DFT results

clean Ir(111) surface, surface Ir atom (bonded to 9 Ir, and to 2 C of the adsorbate; 0.1 Å above the adsorbate-free surface's top heavy atom) beside intact adsorbed C2H2, coverage = 0.98/nm2 | r2SCAN ΔSCF on r2SCAN+rVV10 geometries | core-level Ir 4f7/2 binding energy (from the Fermi level, calibrated to one measured line) 60.63 eV | core-level Ir 4f7/2 binding-energy shift (relative to the substrate's own line) -0.18 eV | initial-state part of the Ir 4f7/2 shift (relative to the substrate's own line) -0.29 eV | final-state (screening) part of the Ir 4f7/2 shift (relative to the substrate's own line) 0.11 eV
reaction Al(N(CH3)2)* + H* → Al* + HN(CH3)2* on Al-terminated Al3Ti(110) | r2SCAN+rVV10//rev-vdW-DF2 (remark: this method puts whole depositions too far uphill) | reaction energy (each species adsorbed separately) -0.06 eV
CuZrSiAs [P4/nmm, #129], relaxed using the r2SCAN functional | LAK + Boltzmann transport with a constant relaxation time (remark: the same calculation in r2SCAN missed its lab check on Hall coefficients for a constant mean free path; a component's sign depends on the scattering that is assumed; so anisotropic that a polycrystal's value can lie far from the mean) | ordinary weak-field Hall coefficient at 295 K (negative if electron-like) (field along a) -5.78 ×10⁻¹⁰ m³/C | ordinary weak-field Hall coefficient at 295 K (negative if electron-like) (field along c) 3.99 ×10⁻¹⁰ m³/C | ordinary weak-field Hall coefficient at 295 K (negative if electron-like) (averaged over directions) -2.52 ×10⁻¹⁰ m³/C
otherwise H-covered Ge(001)-2×1, strained by −1.5% in its plane, reaction Cl* + H* → HCl(g) (recombinative desorption; both atoms leave one Ge atom) with both atoms from the first of two neighbouring top atoms that aren't dimerised (GeH-Cl and GeH-H), 2.48 nm² cell | ωB97M-V//r2SCAN+rVV10 (remark: r2SCAN+rVV10 missed its lab check on barriers) | activation barrier 2.19 eV | reverse barrier (from the adsorbed products) 0.75 eV
gas-phase dissociative ionization e⁻ + MoO2Cl2(NMe3) → MoOCl2(NMe3) + O⁺ + 2 e⁻ | B2GP-PLYP-D3(BJ)//ωB97X-D3(BJ) (remark: not checked against measurements; a ground state's spin is unsure) | thermochemical threshold energy at 0 K 19.61 eV
aqueous conversion of [Cu(C4H4NO2)(H2O)4]⁺ (square pyramidal, doublet, ligand bound by 1 amide N) to [Cu(C4H4NO2)(H2O)3]⁺ (square planar, doublet, ligand bound by 1 amide N), balanced by liquid water; ligand, in any protonation state: succinimidate | LC-ωPBE-D3(BJ)/SMD//B3LYP-D4 with no outer waters (remark: not checked against measurements) | standard Gibbs energy change at 25 °C 6.0 kJ/mol
elementary step Al(C2H5)Cl2* → AlCl2* + C2H5* on NiAl(110) with mixed Al/Ni termination | harmonic transition-state theory on optB88-vdW//rev-vdW-DF2 (remark: the same calculation in rev-vdW-DF2 missed its lab check on barriers) | log10 of the forward rate constant in s⁻¹ (200 °C) 5.0 | log10 of the forward rate constant in s⁻¹ (300 °C) 6.3 | log10 of the forward rate constant in s⁻¹ (400 °C) 7.2 | log10 of the backward rate constant in s⁻¹ (300 °C, per site at unit coverages) 10.3 | log10 of the reaction probability per collision from the gas (300 °C) 0.0
CO3²⁻ binding to [Fe(H2O)6]³⁺ in water to give [Fe(HCO3)(OH)(H2O)4]⁺ with release of H2O, ligand, in any protonation state: carbonate | LC-ωPBE-D3(BJ)/SMD//B3LYP-D4 with no outer waters (remark: the same calculation in ωB97M-V/SMD missed its lab check; the method's mean absolute error on like measurements is 8.8 log units) | log10 of the binding constant at 25 °C 33.7
H-covered In0.5Ga0.5P(001)-2×2, band of the bend of PH bonded to Ga, In and P (the lower in wavenumber of 2 such; one mode per cell) at the reacting site before the step PH3(g) + H* → PH2* + H2(g) (at a surface P atom; with one H on each dimer), A_cell = 1.3 nm² | rev-vdW-DF2 | harmonic wavenumber 569 cm-1
surface-fluorinated bixbyite In2O3(111) (F coverage: 3.4 atoms/nm²), reaction In(CH3)* + 2 F* → In vacancy + InF2(CH3)(g) at a top In atom (originally bonded to 3 O and 3 F), A = 1.78 nm² per surface cell | r2SCAN+rVV10 (remark: not checked against measurements; a state may be metastable) | desorption energy of the etch product 4.99 eV
Si3H8 on the Si-terminated (10-12) surface of TaSi2 precovered with 9.2 Cl/nm², lateral cell area: 1.53 nm² | RPBE//rev-vdW-DF2 (remark: the same calculation in rev-vdW-DF2 missed its lab check on clean surfaces; the surface itself rearranges; it may split as it lands; may include a further rebuilding of the surface; the layer is metastable) | adsorption energy (negative if bound) 0.25 eV
the gas-phase reaction MoBr3 → MoBr2 + Br | a collision-limit estimate on PBE0-D3(BJ) with Lindemann falloff (remark: not checked against measurements) | log10 of an upper bound on the rate constant in s⁻¹ (300 °C, in 100 Pa of N2) -15.8
InGaZnO4 in the amorphous state, Ga atom (bonded to 4 O at 1.84 to 1.95 Å), pristine, quenched model 1 | LAK on r2SCAN geometries (remark: such values missed their lab check; a learned potential made the glass) | quadrupole coupling C_Q of ⁷¹Ga 19.3 MHz
Ga2O3 in the amorphous state, Ga atom (bonded to 6 O; to 5 O without the defect; 3.71 Å from the defect) at an O vacancy (charge 0; the missing O was bonded to 3 Ga; nearest metals Ga at 1.4 Å, Ga at 1.5 Å, Ga at 2.3 Å, Ga at 3.2 Å and Ga at 3.6 Å) | r2SCAN (remark: not checked against measurements; a learned potential made the glass; with the core hole its sign may differ) | initial-state Ga 1s binding-energy shift (relative to its element's mean in the defect-free film) -0.57 eV | initial-state Ga 1s binding-energy shift (relative to the same atom without the defect) -0.38 eV
gas-phase dissociative ionization e⁻ + Zn(SiMe3) → Zn⁺ + SiMe3 + 2 e⁻ | r2SCAN-D4//ωB97X-D3(BJ) (remark: not checked against measurements) | thermochemical threshold energy at 0 K 10.08 eV
H/Si(100)-(2×1) at 1 ML coverage (one H on each dimerized Si), band of the symmetric B-Cl stretch of Cl bonded to B (mixed with the motion of the slab's own bonds; Si-B stretch of B bonded to two Cl and Si; one mode per cell) at the reacting site after the step Si-H* + BCl3 → Si-BCl2* + HCl, A_cell = 1.2 nm² | rev-vdW-DF2 (remark: the product may have lower forms; less sure, as it couples to atoms that were held) | harmonic wavenumber 431 cm-1
bare TiN(100), reaction [C4H9S]* + Ru(C6H6)(chd) → [C4H9S]Ru(C6H6)* + chd (Ru(C6H6)(chd) = (benzene)(1,3-cyclohexadiene)ruthenium) at a full inhibitor layer of butanethiol (bound by BuSH → C4H9S* + ½ H2; 5.6 per nm²), less one molecule per cell,, 1.78 nm² cell, gas at 10 Pa | transition-state theory on r2SCAN+rVV10 (remark: not checked against measurements; a higher saddle may lie on the way; from a constrained structure, not a true saddle; the reference layer relaxed to a lower form; with estimated vibrations) | Arrhenius activation energy of the reaction from the adsorbed state (250 °C) 4.01 eV | log10 of the prefactor of the reaction from the adsorbed state in s⁻¹ (250 °C) 13.0 | log10 of the rate constant of the reaction from the adsorbed state in s⁻¹ (250 °C) -25.6 | log10 of the reaction probability per collision (250 °C) -38.7
P42/nmc ZrO2 containing 6.25 cation% Sc, compensating O vacancies on 1.56% and further uncompensated O vacancies on 1.56% of the O sites, fully relaxed, single Zr30Sc2O62 SQS | HSE06 on r2SCAN+rVV10 geometries (remark: not checked against measurements) | highest filled level relative to the polar Pca21 phase's (aligned at the anions) 0.49 eV | lowest empty level relative to the polar Pca21 phase's (aligned at the anions) 0.37 eV
H interstitial near the Si(110) interface with SiO2, 0.0 Å into the Si from interface 2, bonded to 1 O at charge +1, bonded to 1 Si at charge -1 | HSE06 (remark: one site in one model; its depth differs with its charge; this method missed its lab check) | transition level above valence band of Si (+1/-1) 0.88 eV | transition level below conduction band of Si (+1/-1) 0.25 eV | transition level above valence band of amorphous SiO2 (+1/-1) 4.48 eV | transition level below conduction band of amorphous SiO2 (+1/-1) 3.00 eV
gaseous MoBr3⁺, triplet, cation of: molybdenum tribromide | PBE0-D3(BJ)//ωB97X-D3(BJ) (remark: the singlet is spin-contaminated, so the true gap may differ much) | electronic energy of the singlet relative to the triplet 0.28 eV
clean Co(0001) surface, surface Co atom (bonded to 9 Co, and to Mg of the adsorbate; level with the adsorbate-free surface's top heavy atom; one of 3 alike) beside reacted MgCp2 (split into C5H5Mg (on Co) and C5H5 (on Co)), coverage = 1.19/nm2 | RPBE ΔSCF on r2SCAN+rVV10 geometries (remark: its lab check passed, but had no case like this; its calibration, in a metal, may not carry over; other products may be lower; about the mean of a spin-split line) | core-level Co 2p3/2 binding energy (from the Fermi level, calibrated to one measured line) 778.18 eV
wurtzite GaN [P6_3mc, #186], tantalum in an interstitial position | DD-RSH-CAM (remark: the guest may have taken a host atom's site) | distance from the Ta atom to its nearest neighbour, N (charge +3) 1.95 Å | distance from the Ta atom to its nearest neighbour, N (charge +2) 1.98 Å
decomposition AlH(CH3)I* → Al(CH3)I* + H* over Al-terminated γ-TiAl(110) | RPBE//rev-vdW-DF2 (remark: this method puts whole depositions too far uphill) | reaction energy (each species adsorbed separately) -0.42 eV
chlorine interstitial (Cl_i) in amorphous Ga-Zn oxide with Ga:Zn = 1:5, relative to ½Cl2 with E_F at the conduction band minimum, for a site whose q = -1 configuration is chloride, Cl bridging two Zn atoms at 2.33 and 2.59 Å | r2SCAN (remark: a learned potential made the glass; not checked against measurements; one site in one model) | formation energy (charge -1) -1.66 eV